DFT results

Crystal	Symmetry	Case	Method	Remark	Work function [eV]
(1 1 0)-oriented RuCr3 surface	P4/mmm	film thickness 8.0 Å	TM	doubtful	4.85
BiTlRbCs	-	(010) slab, roughly 9 angstroms thick, using the ordered phase's crystallographic axes, outermost rubidium atoms replaced by potassium	rev-vdW-DF2	-	2.44
BiAuSr2	-	(110) slab, approximately 8 Å thick	DFT-PBEsol	-	3.18
Fe2Rh6B	Fm-3m	(111) surface, 17.9 Å film	DFT (r2SCAN)	-	5.09
(1 1 0)-oriented ZnAuZr2 surface	P4/mmm	film thickness 8.7 Å	DFT (r2SCAN)	-	3.86
(1 0 0)-oriented TaZrC2 surface	P4/nmm	film thickness 8.0 Å	DFT (r2SCAN)	-	3.42
Ni4Al	Imma	(001) surface, 5.9 Å film	PBEsol+SOC	-	4.46
SrCaZn2Si2	P-3m1	(11-20) surface, 6.3 Å film	DFT (r2SCAN)	-	3.83
Zr2PdH2	-	(100) film, about 8 Å thick	hybrid DFT (HSE06)	-	3.85
InAgTi	-	(11-20) slab, t ≈ 9 Å, outermost Ag atoms replaced with Au	hybrid DFT (HSE06)	-	4.59
(0 1 0)-oriented Zn5NiSc6 surface	Cmmm	film thickness 13.9 Å	DFT-PBEsol	-	3.84
(11-20)-oriented Co2RuLa surface	R3m	film thickness 6.2 Å	DFT-PBEsol	-	3.70
(1 1 0)-oriented RhMnTiHf surface	P4mm	film thickness 4.4 Å	r2SCAN+SOC	doubtful	4.09
CoPt4Cu5	P-1	(001) surface, 11.3 Å film	hybrid DFT (HSE06)	-	5.00
(1 0 0)-oriented CdPb4S5 surface	Immm	film thickness 6.1 Å	HISS	-	4.61
(1 0 1)-oriented In4Mg4Ba5 surface	C2/m	film thickness 14.1 Å	DFT-PBEsol	-	2.57
(1 1 0)-oriented CoCrTi2 surface	Fm-3m	film thickness 8.4 Å	DFT (r2SCAN)	doubtful	4.42
(1 0 1)-oriented Co4RuZr5 surface	P4/mmm	film thickness 9.3 Å	HSEsol	-	3.97
FeCoZn	-	(110) film, about 10 Å thick	hybrid DFT (HSE06)	-	4.94
LaCr2P2	I4/mmm	(101) surface, 10.7 Å film	rev-vdW-DF2	doubtful	4.52
(10-10)-oriented Cu6Y2Ca surface	P6/mmm	film thickness 18.8 Å	r2SCAN+SOC	-	3.61
(0 1 0)-oriented ordered Ta0.5Nb0.5W3 surface	Imm2	film thickness 11.2 Å	OFR2	-	4.68
Pd8AuSn2	Immm	(001) surface, 12.0 Å film	SG4	-	4.70
NbMoN	P4/nmm	(100) surface, 10.8 Å film	DFT (r2SCAN)	-	3.73
(1 0 0)-oriented NiRu3Y4 surface	I4/mmm	film thickness 7.1 Å	DFT (r2SCAN)	-	3.79
ZrLiSe2	-	(11-20) slab, t ≈ 11 Å, outermost Se atoms replaced with S	DFT (r2SCAN)	-	3.88
Ag2AsSe3	Imm2	(010) surface, 12.0 Å film	MS0	doubtful	5.32
(1 1 0)-oriented InAgAuCa surface	F-43m	film thickness 4.9 Å	DFT-PBEsol	-	3.20
NpFe2Ge2	I4/mmm	(100) surface, 4.0 Å film	PBEsol+SOC	doubtful	4.39
(1 0 1)-oriented BiTeS2O surface	P4/nmm	film thickness 11.3 Å	r2SCAN+rVV10	-	4.79
(1 1 0)-oriented In2PdZr surface	P4/mmm	film thickness 4.5 Å	r2SCAN+D3(BJ)	-	4.21
(1 0 0)-oriented W8V surface	I4/mmm	film thickness 9.4 Å	HISS	-	4.07